AgGd2RbS4 (No. 63) | r²SCAN+rVV10 shifted to the HSE06 gap | long-wavelength index of refraction 2.38 | high-frequency relative permittivity 5.67 | real refractive index (589 nm) 2.54 | static electronic birefringence 0.086 | refractive-index anisotropy at 589 nm 0.111 | optical absorption edge at 1 μm⁻¹ (direct transitions only) 2.57 eV
HfCaGe2O7 (No. 5) | r²SCAN shifted to the HSE06 gap | long-wavelength index of refraction 1.78 | high-frequency relative permittivity 3.18 | real refractive index (589 nm) 1.80 | static electronic birefringence 0.035 | refractive-index anisotropy at 589 nm 0.037 | V-number 52
SnPdScLi (No. 216) | r²SCAN shifted to the HSE06 gap | long-wavelength index of refraction 4.31 | high-frequency relative permittivity 18.6 | real refractive index (589 nm) 4.46 | optical absorption edge at 1 μm⁻¹ (direct transitions only) 1.17 eV | calculated absorption onset energy minus bandgap 0.57 eV | optical absorption edge at 10 μm⁻¹ (direct transitions only) 1.19 eV
SrCaCr(PO4)2 (P-1) | r²SCAN+U shifted to the HSE06 gap | long-wavelength index of refraction 1.68 | high-frequency relative permittivity 2.83 | real refractive index (589 nm) 1.70 | static electronic birefringence 0.020 | refractive-index anisotropy at 589 nm 0.023 | V-number 63
Cs2SrCu2H6 (R-3m) | r²SCAN shifted to the HSE06 gap | long-wavelength index of refraction 1.89 | high-frequency relative permittivity 3.59 | real refractive index (589 nm) 1.99 | static electronic birefringence 0.040 | refractive-index anisotropy at 589 nm 0.031 | V-number 11
AlAuTe2 (No. 2) | r²SCAN+rVV10 shifted to the HSE06 gap | long-wavelength index of refraction 3.06 | high-frequency relative permittivity 9.35 | real refractive index (589 nm) 3.72 | static electronic birefringence 0.356 | refractive-index anisotropy at 589 nm 0.800 | optical absorption edge at 1 μm⁻¹ (direct transitions only) 2.06 eV
Al5Er3O12 garnet | r²SCAN shifted to the HSE06 gap (remark: 4f levels left out) | long-wavelength index of refraction 1.79 | high-frequency relative permittivity 3.20 | real refractive index (589 nm) 1.81 | V-number 67 | optical absorption edge at 1 μm⁻¹ (direct transitions only) 7.04 eV | calculated absorption onset energy minus bandgap 0.58 eV [experiment: refractive index = 1.8522 (at 589 nm)]
BiInNi2Ti2 (No. 122) | r²SCAN shifted to the HSE06 gap + SOC | long-wavelength index of refraction 4.93 | high-frequency relative permittivity 24.3 | real refractive index (589 nm) 4.47 | static electronic birefringence 0.013 | refractive-index anisotropy at 589 nm 0.169 | optical absorption edge at 1 μm⁻¹ (direct transitions only) 0.89 eV
ScCrI6 (P-31m) | r²SCAN+U+rVV10 shifted to the HSE06 gap | long-wavelength index of refraction 2.31 | high-frequency relative permittivity 5.32 | real refractive index (589 nm) 2.70 | static electronic birefringence 0.134 | refractive-index anisotropy at 589 nm 0.184 | optical absorption edge at 1 μm⁻¹ (direct transitions only) 2.15 eV
VAlO4 (No. 82) | r²SCAN shifted to the HSE06 gap | long-wavelength index of refraction 1.63 | high-frequency relative permittivity 2.66 | real refractive index (589 nm) 1.67 | static electronic birefringence 0.001 | refractive-index anisotropy at 589 nm 0.002 | V-number 23
C6H14CuO8 (No. 14) | r²SCAN+rVV10 shifted to the HSE06 gap | long-wavelength index of refraction 1.55 | high-frequency relative permittivity 2.42 | real refractive index (589 nm) 1.57 | static electronic birefringence 0.089 | refractive-index anisotropy at 589 nm 0.093 | V-number 70
K4VBr6 (R-3c) | r²SCAN+U+rVV10 shifted to the HSE06 gap | long-wavelength index of refraction 1.71 | high-frequency relative permittivity 2.92 | real refractive index (589 nm) 1.74 | static electronic birefringence 0.005 | refractive-index anisotropy at 589 nm 0.006 | V-number 36